* single Au adatom on 1.5%-biaxially-tensile-strained monolayer WSe2: HSE06//r²SCAN+rVV10 (remark: the same calculation in r2SCAN+rVV10 missed its lab check on barriers) surface migration energy by the hopping mechanism, easiest direction 0.006 eV
* bilayer of a-HfO2 on top of a-In3GaZn2O8, Zn atom (bonded to 5 O at 1.97 to 2.08 Å; bonded to the added O; 0.4 Å into the amorphous In3GaZn2O8 from the interface) at interstitial O (charge -2; 0.8 Å into the amorphous In3GaZn2O8 from the interface) in a stack: HSE06 ΔSCF (remark: atoms' shifts narrowly missed their lab check; one small model of the interface; includes a wider rearrangement of the stack) Zn 2p core-level shift with respect to the mean binding energy in the interior of a-In3GaZn2O8 without the defect -0.63 eV
* conversion of Cu(acac)2* to co-adsorbed Cu(CH3C(O)CHC(CH2)O)(acac)* and H* on Al-terminated θ-phase CuAl2(001) covered beforehand with 5.5 CH3 per nm², 1.83 nm² cell, acac: acetylacetonate: r²SCAN+rVV10//rev-vdW-DF2 (remark: the same calculation in rev-vdW-DF2 missed its lab check on clean surfaces' barriers; the surface itself rearranges; the layer rearranges into a higher form than its reference, and a lower one may exist; any barrier to entering the layer is left out) E_TS relative to the gas-phase reactant -2.63 eV
* reactant complex of the gas-phase ligand exchange Al(CH3)2Cl + Al(N(CH3)2)3 → Al(N(CH3)2)(CH3)Cl + Al(N(CH3)2)2(CH3), singlet: ωB97X-D3(BJ) entropy change from the isolated reactants at 298 K and 1 bar -197.3 J/(mol K), chlorine–aluminum interatomic distance for the additional bond joining the reactants 2.29 Å, Cl–Al Mayer BO (additional inter-reactant bond) 0.64, Hirshfeld charge of the first reactant fragment -0.03 e